MACE-MPA-0 (machine-learned potential) predicts that monoclinic Al2In2PAsSb2 (Cm, no. 8) (-1.5% uniaxial strain along [100], other dimensions held) has a lowest zone-centre optic mode frequency (negative when imaginary) of 40.26 cm^-1.